gaseous TaClBr2, name: dibromochlorotantalum by ωB97M-V//ωB97X-D3(BJ) (remark: not checked against measurements; a ground state's spin is unsure) -> ionisation energy (vertical) 7.67 eV, adiabatic ionisation energy 7.40 eV, EA_vert 1.39 eV, adiabatic electron affinity Eea 1.61 eV
amorphous InGaZnO_x (In/Ga/Zn molar ratio 1/2/1), O atom (bonded to 2 Ga and 1 Zn; 2.57 Å from the defect) at an O vacancy (charge +2; the missing O was bonded to 2 Ga and 1 Zn; nearest metals Zn at 2.2 Å, Ga at 2.3 Å, Ga at 2.6 Å, Zn at 3.3 Å and Zn at 3.5 Å) by r2SCAN (remark: such values missed their lab check; a learned potential made the glass) -> ¹⁷O quadrupole coupling C_Q (eQV_zz/h) 5.96 MHz, electric field gradient asymmetry parameter 0.53
CH₃NC(CH₃)NCH₂* on Al-terminated RuAl(100) by r2SCAN+rVV10//rev-vdW-DF2 (remark: the same calculation in rev-vdW-DF2 missed its lab check) -> adsorption energy E_ads (negative = bound) -3.46 eV, formation energy referenced to gas-phase CH₄, NH₃ and H₂ 3.46 eV
monoclinic HfO2 in P21/c, C on O's site next to Si on Hf's site, charge -2, at a 4-fold site of O, C1 symmetry, local vibrational mode: the 2nd highest of 2, shared by the defect's Si and C by r2SCAN (remark: its lab check passed, but had no case like this; may lie within the host's longitudinal optical band) -> ²⁸Si→³⁰Si isotope shift of the harmonic frequency for the defect's Si atom -3.9 1/cm, harmonic isotopic shift Δν relative to ¹²C on ¹³C labeling of the defect's C atom -21.1 1/cm, Δω_harm (¹⁶O → ¹⁸O at an O site 2.77 Å from the defect C) -1.9 1/cm
amorphous Ga-Zn-O with Ga:Zn = 1:1, O atom (bonded to 1 Ga and 2 Zn; 2.60 Å from the defect) at an O vacancy holding one H (charge -1; as H on metal; the missing O was bonded to 2 Ga and 2 Zn; nearest metals Ga at 1.5 Å, Ga at 1.6 Å, Zn at 1.9 Å, Zn at 2.4 Å and Zn at 2.9 Å) by r2SCAN (remark: not checked against measurements; a learned potential made the glass; metals trap two of the electrons, and in HSE06 such forms are almost never as stable as charge +1; without the cell's charged background, about 0.2 eV higher per unit of positive charge; with the core hole its sign may differ) -> O 1s binding energy shift in the initial-state approximation, relative to the O mean in the pristine film -0.47 eV, O 1s BE shift (initial state only, same atom, defective minus pristine) -0.34 eV
Ge, aluminum–arsenic defect pair (Al_{Ge}–As_{Ge}), at the measured lattice, charge 0, atom: Ge with 1 Al at 2.44 Å and 3 Ge at 2.44 to 2.45 Å, 2.4 Å from the defect by r2SCAN -> ground-state Bader charge of Ge -0.49 e, defect-induced change in the Bader charge on germanium -0.49 e
adsorbate-free Cu(111) surface, ordered monolayer of the thiol C6HF5S (R-SH → RS* + ½ H2, R = pentafluorophenyl), 1-molecule cell, 3.04 molecules/nm² by r2SCAN+rVV10 on rev-vdW-DF2 geometries (remark: not checked against measurements) -> work function Φ of the uncoated substrate 4.94 eV
Si, germanium-vacancy complex (Ge_{Si}–V_{Si}), total spin moment of 1 μB in the -1 charge state and 0 μB in the -2 charge state, with a metastable structure in the -1 charge state by HISS (remark: such values missed their lab check) -> vertical photoionization energy for electron emission from charge state -2 0.52 eV, vertical transition energy for radiative hole capture, initial charge state -2 0.90 eV
OH-terminated amorphous SiO₂ (4.1 OH nm⁻²), bis(tert-butylimido)bis(dimethylamido)molybdenum adsorbed on a full inhibitor layer of butylphosphonic acid (bound by BuPO3H2 + OH* → PC4H10O3* + H2O; 3.4 per nm²), less one molecule per cell,, at a gas pressure of 10 Pa, in a 1.45 nm² simulation cell by transition-state theory on r2SCAN+rVV10 (remark: not checked against measurements; one patch of a glass that a learned potential made; the slab has a lower form; with estimated vibrations) -> log₁₀ of the equilibrium fractional surface coverage of the undissociated molecule at 250 °C, reactions excluded -7.0
gaseous YBr(NH2), name: amidobromoyttrium by ωB97M-V//ωB97X-D3(BJ) (remark: not checked against measurements) -> adiabatic ionisation energy 5.96 eV
a-InGaZnO₄ (cooling rate 3 K/ps), O atom (neighbours Ga at 1.81 Å (which has 4 O), Ga at 1.84 Å (4 O), In at 2.21 Å (6 O); H at 2.24 Å; 2.24 Å from the defect) at an O vacancy holding two H (charge 0; as two H on metals; the missing O was bonded to 2 In and 1 Zn; nearest metals In at 2.0 Å, In at 2.1 Å, Zn at 2.2 Å, Ga at 2.9 Å and Zn at 3.3 Å) by HSE06 on r2SCAN geometries (remark: such values missed their lab check; a learned potential made the glass) -> ¹⁷O quadrupole coupling C_Q (eQV_zz/h) 5.38 MHz, electric field gradient asymmetry parameter 0.49
C diffusion along the coincidence interface of Rh(111) with Ti-terminated TiN(111), matched at 16:13 surface cells, rotated by 13.9°, TiN strained by -0.4% and -0.4% by PBEsol (remark: the same calculation in r2SCAN missed its lab check; an idealized interface; metastable, as the host can rebuild around the defect) -> activation enthalpy of diffusion in the [-101] direction, including any defect formation enthalpy 2.35 eV, activation enthalpy of diffusion in the [1-21] direction, including any defect formation enthalpy 2.35 eV, minimum activation energy over directions, referenced to bulk diffusion 0.53 eV, Ea,gb(min) − Ea,bulk + ΔE_seg -0.25 eV
solid C12H28O4Si (SMILES CC(C)O[Si](OC(C)C)(OC(C)C)OC(C)C), molecular solid, I41/a, 2 f.u. per primitive cell by r2SCAN-D4//rev-vdW-DF2 (remark: the same calculation in rev-vdW-DF2 missed its lab check on differences between like compounds; melting and decomposition are ignored) -> log10 of the 0 °C saturation vapor pressure in Pa 1.5, log10 of the 25 °C saturation vapor pressure in Pa 3.0, log10 of the 50 °C saturation vapor pressure in Pa 4.2, log10 of the 100 °C saturation vapor pressure in Pa 6.2, sublimation point at 1 Torr 283 K
gaseous GeHF, name: fluorogermylene by ωB97M-V without VV10//ωB97X-D3(BJ) -> permanent dipole moment (PDM) 2.08 D
isolated neutral Mo–Hg atom pair, lowest-energy state found, classical scattering from the repulsive branch, as a function of c.m. collision energy by scalar-relativistic LDA (remark: not checked against measurements) -> cross section for momentum transfer at an energy of 100 eV 5.41 Å², cross section for momentum transfer at an energy of 300 eV 3.49 Å², cross section for momentum transfer at an energy of 1000 eV 2.04 Å², cross section for momentum transfer at an energy of 3000 eV 1.14 Å²
gas-phase reaction Nb(SiH3)Cl4 → NbCl4 + SiH3 by r2SCAN-D4//PBE0-D3(BJ) (remark: not checked against measurements) -> ΔH_diss(298 K) of the bond 136.1 kJ/mol